{"formula": "cubic HfRuCoAl (110) surface", "sg": "F-43m, no. 216", "case": "6.5 Å thick layer", "xc": "r2SCAN", "DOS near E_F (about ±0.2 eV) [states/eV per atom]": 0.715}
{"formula": "Ti4VC2N3", "sg": "R3m", "case": "Sn substituting for Ti (site 1 of 4), 1 in 16", "xc": "SevenNet-0 (machine-learned potential)", "substitution energy E_sub [eV]": 5.25}
{"formula": "TaMnPt2", "sg": "I4/mmm", "case": "(100) surface, 5.8 Å film", "xc": "BEEF-vdW", "remark": "doubtful: it includes the strain energy of another functional's geometry", "surface energy per unit area [J m-2]": 2.23}
{"formula": "hexagonal Ag3Sn (0001) surface", "sg": "P63/mmc, no. 194", "case": "9.5 Å thick layer", "xc": "rev-vdW-DF2", "remark": "doubtful", "work function Φ [eV]": 4.59}
{"formula": "tetragonal In2AlAsSb2 (100) surface", "sg": "I-4m2, no. 119", "case": "6.6 Å thick layer", "xc": "r2SCAN", "surface energy per unit area [J m-2]": 0.57}
{"formula": "CuBS2", "sg": "P21", "xc": "PBEsol", "heat of formation [eV per atom]": -0.33}
{"formula": "hexagonal Mg2Mo3O8", "sg": "P63mc, no. 186", "case": "Ga incorporated on the Mg sublattice (6-fold site), 1-in-4 replacement", "xc": "PBEsol", "remark": "doubtful: this method may have relaxed the cell to another structure than the given one", "DOS near E_F (about ±0.4 eV) [states/eV per atom]": 0.259}
{"formula": "Ba2Pt3CuGe4", "sg": "C222", "case": "Co substituting for Pt (4-fold site), 1 in 9", "xc": "PBEsol", "substitution energy E_sub [eV]": 1.33}
{"formula": "SrMg2As2", "sg": "P-3m1", "case": "(10-11) surface, 13.5 Å film", "xc": "rSCAN", "calculated bandgap energy [eV]": 1.79}
{"formula": "orthorhombic Y4Ni3Ga", "sg": "Pmm2, no. 25", "xc": "WC", "remark": "doubtful: it includes the strain energy of another functional's geometry", "heat of formation [eV per atom]": -0.47}
{"formula": "tetragonal SrClBr", "sg": "P4/nmm, no. 129", "case": "neutral Br-on-Cl antisite, 24-atom supercell", "xc": "evGW0@r2SCAN", "calculated largest gap near E_F [eV]": 6.474, "calculated ε(lowest unoccupied) − ε(highest occupied) [eV]": 6.474}
{"formula": "hexagonal BeLa3CrS7", "sg": "P63, no. 173", "xc": "r2SCAN+rVV10", "remark": "not the ground state", "maximum local spin moment [Bohr magnetons]": 2.859}
{"formula": "monoclinic AsSe2", "sg": "C2/m, no. 12", "case": "2D form, layer count 3", "xc": "r2SCAN+D3(BJ)", "hole effective mass (harmonic mean over directions) [m_0]": 0.183}
{"formula": "NbCo3", "sg": "Pmmn", "xc": "r2SCAN", "DOS near E_F (about ±0.2 eV) [states/eV per atom]": 0.919, "spin polarization ratio near the Fermi energy [%]": -49.11, "maximum local spin moment [Bohr magnetons]": 1.025}
{"formula": "rhombohedral Lu6IrO12", "sg": "R-3, no. 148", "xc": "PBEsol", "volume [Å^3/atom]": 12.6}
{"formula": "tetragonal BaPtZn3", "sg": "I4mm, no. 107", "xc": "r2SCAN", "DOS near E_F (about ±0.4 eV) [states/eV per atom]": 0.481}
{"formula": "monoclinic HfSSe", "sg": "C2/m, no. 12", "case": "2D form, 1-layer slab", "xc": "rVV10", "calculated minimum direct band gap [eV]": 0.784}
{"formula": "Mn2FePdNi2", "sg": "P4mm", "case": "(110) surface, 5.8 Å film", "xc": "r2SCAN", "DOS near E_F (about ±0.2 eV) [states/eV per atom]": 0.529, "spin polarization ratio near the Fermi energy [%]": -39.90, "maximum local spin moment [Bohr magnetons]": 4.251}
{"formula": "D019 Ti3Sn (10-11) surface", "case": "10.3 Å thick layer", "xc": "PBEsol", "work function Φ [eV]": 3.54}
{"formula": "orthorhombic TiPtSi2 (100) surface", "sg": "Pmn21, no. 31", "case": "10.0 Å thick layer", "xc": "HISS+SOC", "DOS near E_F (about ±0.2 eV) [states/eV per atom]": 0.301}
{"formula": "trigonal In7GaTe3Se5", "sg": "P3m1, no. 156", "case": "As incorporated on the Se sublattice (site 2 of 5), 1-in-15 replacement", "xc": "M08-SO", "remark": "doubtful", "total spin moment m_s of the cell [Bohr magnetons]": 0.500, "maximum local spin moment [Bohr magnetons]": 0.151}
{"formula": "triclinic VTeSe4", "sg": "P-1, no. 2", "case": "2D form, layer count 2", "xc": "LDA", "DOS near E_F (about ±0.2 eV) [states/eV per atom]": 0.335}
{"formula": "Mg3La3Pd2In", "sg": "P-62m", "case": "(10-10) surface, 19.6 Å film", "xc": "PBEsol", "DOS near E_F (about ±0.2 eV) [states/eV per atom]": 0.784}
{"formula": "hexagonal WO3", "sg": "P6/mmm", "case": "Pt substituting for W, 11.1% Pt", "xc": "r2SCAN", "total spin moment m_s of the cell [Bohr magnetons]": 2, "maximum local spin moment [Bohr magnetons]": 0.506}